Simulation summary

1. InGaZnO₄ with an amorphous structure, Zn atom (bonded to 3 O at 1.89 to 1.93 Å), sample 1, generated by quenching, no defect introduced: HSE06 on r2SCAN geometries (remark: such values missed their lab check; a learned potential made the glass) zinc-67 quadrupolar coupling C_Q 51.0 MHz